Simulation summary

When an ordered monolayer of the phosphonic acid C12H24F3O3P (R-PO(OH)2 → RPO3H* + H*, R = 12,12,12-trifluorododecyl, H* on a surface anion) on alpha-phase Al2O3 with a clean exposed (0001) plane is calculated with optB88-vdW on rev-vdW-DF2 geometries (remark: not checked against measurements; a small difference, which magnifies errors; at one density or more, includes a rearrangement of the surface; at one density or more, protons moved, so the layer isn't quite the equation's product), the reaction energy per added molecule (on going from 3.41 to 3.83 per nm², negative if favourable) is -3.6 eV.
We ran optB88-vdW//r²SCAN+rVV10 on an inhibitor layer of hexafluoroacetylacetone (enol) (bound by Hhfac + OH* → C5HO2F6* + H2O) on amorphous SiO2 with 4.1×10¹⁴ OH/cm² (slab cell with a surface area of 1.45 nm²) (remark: r2SCAN+rVV10 missed its lab check on layers' densities and losses; one patch of a glass that a learned potential made; the full layer is unfavourable at 200 °C and 100 Pa; the slab has a lower form; this layer may not form) and found that its reaction energy per added molecule (from 2.1 to 2.8 per nm²) is 0.25 eV and its reaction energy per added molecule (from 2.8 to 3.4 per nm²) is 0.70 eV.
When an ordered monolayer of the phosphonic acid C12H24F3O3P (R-PO(OH)2 → RPO3H* + H*, R = 12,12,12-trifluorododecyl, H* on a surface anion) on bare monoclinic WO3(001) substrate is calculated with rev-vdW-DF2 (remark: not checked against measurements; a small difference, which magnifies errors; at one density or more, protons moved, so the layer isn't quite the equation's product), the reaction energy per added molecule (on going from 1.84 to 3.69 per nm², negative if favourable) is -2.9 eV.
We ran rev-vdW-DF2 on an ordered monolayer of the phosphonic acid C4H11O3P (R-PO(OH)2 → RPO3H* + ½ H2, R = butyl) on bare (100) surface of TiN (remark: not checked against measurements; a small difference, which magnifies errors) and found that its reaction energy per added molecule (on going from 3.20 to 3.74 per nm², negative if favourable) is -3.2 eV and its reaction energy per added molecule (on going from 3.74 to 4.48 per nm², negative if favourable) is -3.4 eV.
When an ordered monolayer of the phosphonic acid C6H2F5O3P (R-PO(OH)2 → RPO3H* + H*, R = pentafluorophenyl, H* on a surface anion) on bare (111) surface of Cu2O is calculated with BEEF-vdW on rev-vdW-DF2 geometries (remark: not checked against measurements; a non-stoichiometric surface may be more stable; a small difference, which magnifies errors; at one density or more, includes a rearrangement of the surface; at one density or more, a proton has passed between the heads, so the equation gives their average form), the reaction energy per added molecule (on going from 2.15 to 3.23 per nm², negative if favourable) is -2.9 eV.
We ran r²SCAN+rVV10 on an inhibitor layer of (dimethylamino)trimethylsilane (bound by SiMe3(NMe2) → SiC5H14N* + ½ H2) on Cu (100), bare (slab cell with a surface area of 1.01 nm²) (remark: this method missed its lab check on layers' densities and losses; the full layer is unfavourable at 200 °C and 100 Pa) and found that its reaction energy per added molecule (from 1 to 2 per nm²) is -0.29 eV.
We ran optB88-vdW//r²SCAN+rVV10 on an inhibitor layer of trimethoxy(propyl)silane (bound by Si(nPr)(OMe)3 + H* → SiC5H13O2* + CH4O) on amorphous TiO2 with 4.1×10¹⁴ OH/cm² (slab cell with a surface area of 1.46 nm²) (remark: r2SCAN+rVV10 missed its lab check on layers' densities and losses; one patch of a glass that a learned potential made; sensitive to the site) and found that its reaction energy per added molecule (from 0 to 0.7 per nm²) is -1.29 eV, its reaction energy per added molecule (from 0.7 to 1.4 per nm²) is -1.11 eV, its reaction energy per added molecule (from 1.4 to 2 per nm²) is -0.79 eV and its reaction energy per added molecule (from 2 to 2.7 per nm²) is -0.49 eV.
We ran r²SCAN+rVV10 on rev-vdW-DF2 geometries on an ordered monolayer of the carboxylic acid C13H26O2 (R-COOH → RCOO* + ½ H2, R = dodecyl) on bare (110)-oriented tungsten surface (remark: not checked against measurements; a small difference, which magnifies errors) and found that its reaction energy per added molecule (on going from 4.04 to 4.72 per nm², negative if favourable) is -3.5 eV.